| Formula | Case | Method | Remark | Reaction energy for infinitely separated reactants and products [eV] |
|---|---|---|---|---|
| a Ga dangling bond (backed by three N) near the interface of Si3N4 on the polar faces of Al0.25Ga0.75N | 0.6 Å into the Al0.25Ga0.75N from interface 1, the metal face, (0001), of Al0.25Ga0.75N against Si3N4, total charge 0, reaction: among the atoms of Ga• + HF, a step that breaks Al-H and N-H and forms H-H | LC-ωPBE | one path at one site in one model; a carrier stays in the bands, so the reacting atoms have another charge; not checked against measurements | -0.44 |
| a Ga dangling bond (backed by two As and one O) near the interface of Al2O3 on cation-terminated In0.5Ga0.5As(001) | 0.5 Å into the In0.5Ga0.5As from interface 2, the lower cation-terminated (001) face of In0.5Ga0.5As against Al2O3, total charge 0, reaction: among the atoms of Ga• + HF, a step that breaks In-As, In-F, Al-O and O-H and forms Ga-F, In-H and Al-F | RPBE | one path at one site in one model; not checked against measurements | 1.00 |
| threefold-coordinated Si atom with one dangling bond and three Si neighbours, near the interface between Al2O3 and Si(001) | 0.5 Å into the Si from interface 2, the lower (001) face of Si against Al2O3, total charge 0, reaction: Si• + HF → Si-F + H | hybrid DFT (HSE06) | one path at one site in one model; the released atom ends up bonded, not free; an end point may not be fully relaxed; not checked against measurements | 0.18 |
| silicon dangling bond with two Si neighbors and one O neighbor, near the interface between Si(001) and SiO2 | 1.2 Å into the Si from interface 1, total charge 0, reaction: Si• + HCl → Si-Cl + H | r²SCAN+rVV10 | one path at one site in one model; the released atom ends up bonded, not free; an end point may not be fully relaxed; not checked against measurements | -0.01 |
| a Ga dangling bond (backed by three N) near the interface of SiO2 on the polar faces of Al0.25Ga0.75N | 0.6 Å into the Al0.25Ga0.75N from interface 1, the metal face, (0001), of Al0.25Ga0.75N against SiO2, total charge 0, reaction: Ga• + HF → Ga-F + H | HISS | one path at one site in one model; the released atom ends up bonded, not free; an end point may not be fully relaxed; not checked against measurements | -0.38 |
| an In dangling bond (backed by two P and one O) near the interface of Al2O3 on In-terminated InP(001) | 0.4 Å into the InP from interface 2, the lower cation-terminated (001) face of InP against Al2O3, total charge 0, reaction: In• + H2 → In-H + H | DFT (r2SCAN) | one path at one site in one model; the released atom ends up bonded, not free; may include a change elsewhere in the stack; not checked against measurements | 1.97 |
| near-interface trivalent silicon (two N back bonds, one O back bond), Si2N2O on Si(001) | 3.5 Å into the amorphous Si2N2O from interface 1, total charge 0, reaction: Si• + HCl → Si-Cl + H | r²SCAN+rVV10 | one path at one site in one model; an end point may not be fully relaxed; not checked against measurements | 0.67 |